Computed values

crystal; system; functional; remark; result
amorphous indium zinc oxide with an atomic In:Zn ratio of 1:5; "Zn atom (bonded to 4 O; 3.44 Å from the defect) at interstitial H (charge +1; as a hydroxyl; nearest metals Zn at 2.4 Å, Zn at 2.4 Å, Zn at 2.5 Å, In at 2.7 Å and Zn at 2.7 Å)"; r²SCAN; "such values missed their lab check; a learned potential made the glass"; "quadrupole coupling C_Q of ⁶⁷Zn -14.9 MHz; field-gradient asymmetry η 0.53"
amorphous multicomponent oxide with In, Ga and Zn cations in a mole ratio of 2:1:3; Zn atom (bonded to 4 O at 1.96 to 2.06 Å), defect-free, quenched sample 3; HSE06 on r²SCAN geometries; "such values missed their lab check; a learned potential made the glass"; quadrupole coupling C_Q of ⁶⁷Zn -17.5 MHz
amorphous indium zinc oxide with an atomic In:Zn ratio of 1:2; "Zn atom (neighbours O at 1.92, 1.94, 1.98 and 2.05 Å; nearest metal Zn at 2.96 Å; 3.49 Å from the defect) at interstitial H (charge +1; as a hydroxyl; nearest metals Zn at 2.5 Å, In at 2.6 Å, Zn at 2.6 Å, Zn at 2.6 Å and In at 3.0 Å)"; LAK on r²SCAN geometries; "such values missed their lab check; a learned potential made the glass; includes a lasting rearrangement of the glass"; "quadrupole coupling C_Q of ⁶⁷Zn 23.7 MHz; field-gradient asymmetry η 0.41"
amorphous gallium zinc oxide with an atomic Ga:Zn ratio of 1:5; Zn atom (bonded to 4 O at 1.87 to 2.14 Å), defect-free, quenched sample 6; r²SCAN; "such values missed their lab check; a learned potential made the glass"; "quadrupole coupling C_Q of ⁶⁷Zn 34.4 MHz; field-gradient asymmetry η 0.73"
amorphous gallium zinc oxide with an atomic Ga:Zn ratio of 2:1; "Zn atom (bonded to 3 O; to 4 O without the defect; 2.58 Å from the defect) at an O vacancy (charge 0; the missing O was bonded to 2 Ga and 1 Zn; nearest metals Ga at 1.5 Å, Ga at 1.7 Å, Zn at 2.6 Å, Zn at 3.2 Å and Ga at 3.6 Å)"; LAK on r²SCAN geometries; "such values missed their lab check; a learned potential made the glass"; quadrupole coupling C_Q of ⁶⁷Zn 56.4 MHz
amorphous gallium zinc oxide with an atomic Ga:Zn ratio of 1:1; "Zn atom (bonded to 4 O; 2.87 Å from the defect) at interstitial H (charge -1; as H on metal; nearest metals Ga at 1.5 Å, Zn at 2.1 Å, Ga at 2.7 Å, Zn at 2.9 Å and Ga at 3.1 Å)"; r²SCAN; "such values missed their lab check; a learned potential made the glass; usually not the lowest form at this charge; includes a lasting rearrangement of the glass"; "quadrupole coupling C_Q of ⁶⁷Zn 20.4 MHz; field-gradient asymmetry η 0.66"
amorphous multicomponent oxide with In, Ga and Zn cations in a mole ratio of 2:3:1; Zn atom (bonded to 4 O at 1.88 to 2.03 Å), defect-free, quenched sample 7; r²SCAN; "such values missed their lab check; a learned potential made the glass"; "quadrupole coupling C_Q of ⁶⁷Zn -21.2 MHz; field-gradient asymmetry η 0.41"
amorphous gallium zinc oxide with an atomic Ga:Zn ratio of 1:2; "Zn atom (with a share of the trapped electrons; neighbours O at 1.90, 1.99 and 2.29 Å; nearest metal Zn at 2.40 Å; 1.69 Å from the defect) at an O vacancy (charge 0; the missing O was bonded to 1 Ga and 3 Zn; nearest metals Zn at 1.7 Å, Zn at 1.8 Å, Zn at 1.9 Å, Ga at 3.0 Å and Zn at 3.2 Å)"; LAK on r²SCAN geometries; "such values missed their lab check; a learned potential made the glass; includes a lasting rearrangement of the glass"; "quadrupole coupling C_Q of ⁶⁷Zn 30.8 MHz; field-gradient asymmetry η 0.53"
amorphous In-Ga-Zn oxide (In:Ga:Zn = 1:3:6); "Zn atom (bonded to 4 O; 3.93 Å from the defect) at an O vacancy holding one H (charge +1; as H on metal; the missing O was bonded to 1 Ga and 2 Zn; nearest metals Zn at 1.8 Å, Ga at 1.8 Å, Ga at 2.8 Å, Zn at 2.9 Å and Zn at 3.4 Å)"; r²SCAN; "such values missed their lab check; a learned potential made the glass"; "quadrupole coupling C_Q of ⁶⁷Zn -24.4 MHz; field-gradient asymmetry η 0.73"
amorphous indium zinc oxide with an atomic In:Zn ratio of 1:3; Zn atom (bonded to 4 O at 1.94 to 2.02 Å), defect-free, quenched sample 5; r²SCAN; "such values missed their lab check; a learned potential made the glass"; "quadrupole coupling C_Q of ⁶⁷Zn 14.1 MHz; field-gradient asymmetry η 0.87"
amorphous multicomponent oxide with In, Ga and Zn cations in a mole ratio of 1:4:1; Zn atom (bonded to 4 O at 1.97 to 2.04 Å), defect-free, quenched sample 6; HSE06 on r²SCAN geometries; "such values missed their lab check; a learned potential made the glass"; quadrupole coupling C_Q of ⁶⁷Zn 30.8 MHz
amorphous indium zinc oxide with an atomic In:Zn ratio of 2:1; Zn atom (bonded to 4 O at 1.89 to 2.01 Å), defect-free, quenched sample 5; r²SCAN; "such values missed their lab check; a learned potential made the glass"; "quadrupole coupling C_Q of ⁶⁷Zn 21.4 MHz; field-gradient asymmetry η 0.18"
amorphous In-Ga-Zn oxide (In:Ga:Zn = 2:1:2); "Zn atom (with a share of the trapped electrons; neighbours O at 1.89, 2.04 and 2.07 Å; nearest metal In at 2.56 Å; 2.62 Å from the defect) at interstitial H (charge -1; as a hydroxyl; nearest metals Zn at 2.6 Å, Zn at 2.7 Å, In at 2.7 Å, Ga at 3.0 Å and Zn at 3.2 Å)"; r²SCAN; "such values missed their lab check; a learned potential made the glass; it may ionize in a larger cell; metals trap two of the electrons, and in HSE06 such forms are almost never as stable as charge +1; includes a lasting rearrangement of the glass"; "quadrupole coupling C_Q of ⁶⁷Zn 26.9 MHz; field-gradient asymmetry η 0.55"
amorphous multicomponent oxide with In, Ga and Zn cations in a mole ratio of 5:1:6; "Zn atom (neighbours O at 1.94, 2.00 and 2.01 Å; H at 1.73 Å; nearest metal Zn at 2.99 Å; 1.73 Å from the defect) at an O vacancy holding two H (charge 0; as two H on metals; the missing O was bonded to 4 Zn; nearest metals Zn at 1.9 Å, Zn at 1.9 Å, Zn at 1.9 Å, Zn at 2.2 Å and Ga at 3.5 Å)"; LAK on r²SCAN geometries; "such values missed their lab check; a learned potential made the glass"; "quadrupole coupling C_Q of ⁶⁷Zn -13.2 MHz; field-gradient asymmetry η 0.37"
amorphous multicomponent oxide with In, Ga and Zn cations in a mole ratio of 3:2:1; "Zn atom (bonded to 4 O; 3.75 Å from the defect) at an O vacancy (charge 0; the missing O was bonded to 1 In, 1 Ga and 1 Zn; nearest metals Zn at 1.6 Å, Ga at 1.6 Å, In at 2.2 Å, Ga at 3.2 Å and Ga at 3.7 Å)"; r²SCAN; "such values missed their lab check; a learned potential made the glass"; "quadrupole coupling C_Q of ⁶⁷Zn -18.0 MHz; field-gradient asymmetry η 0.80"
amorphous multicomponent oxide with In, Ga and Zn cations in a mole ratio of 1:1:4; Zn atom (bonded to 4 O at 1.95 to 1.99 Å), defect-free, quenched sample 6; HSE06 on r²SCAN geometries; "such values missed their lab check; a learned potential made the glass"; quadrupole coupling C_Q of ⁶⁷Zn 13.8 MHz
amorphous InGaZnO4 (a-InGaZnO4); "Zn atom (bonded to 4 O; 3.96 Å from the defect) at an O vacancy with one H 2.2 Å away (charge -1; as H on metal; the missing O was bonded to 1 Ga and 2 Zn; the metals nearest to the vacant site are Zn at 1.6 Å, Ga at 1.7 Å, Zn at 1.7 Å, Zn at 2.7 Å and Zn at 3.3 Å)"; HSE06 on r²SCAN geometries; "such values missed their lab check; a learned potential made the glass; it may ionize in a larger cell; metals trap two of the electrons, and in HSE06 such forms are almost never as stable as charge +1"; quadrupole coupling C_Q of ⁶⁷Zn 29.5 MHz
amorphous gallium zinc oxide with an atomic Ga:Zn ratio of 5:1; "Zn atom (bonded to 4 O; 3.62 Å from the defect) at an O vacancy holding one H (charge +1; as H on metal; the missing O was bonded to 3 Ga and 1 Zn; nearest metals Ga at 1.7 Å, Ga at 2.1 Å, Ga at 2.3 Å, Zn at 2.8 Å and Ga at 3.5 Å)"; HSE06 on r²SCAN geometries; "such values missed their lab check; a learned potential made the glass"; quadrupole coupling C_Q of ⁶⁷Zn -15.4 MHz
amorphous indium zinc oxide with an atomic In:Zn ratio of 1:1; "Zn atom (neighbours O at 1.97, 1.98, 2.02 and 2.10 Å; nearest metal Zn at 2.95 Å; 2.08 Å from the defect) at an O vacancy (charge +2; the missing O was bonded to 2 In and 2 Zn; nearest metals Zn at 2.1 Å, In at 2.3 Å, Zn at 2.5 Å, In at 3.0 Å and In at 3.6 Å)"; HSE06 on r²SCAN geometries; "such values missed their lab check; a learned potential made the glass; includes a lasting rearrangement of the glass"; "quadrupole coupling C_Q of ⁶⁷Zn 26.5 MHz; field-gradient asymmetry η 0.34"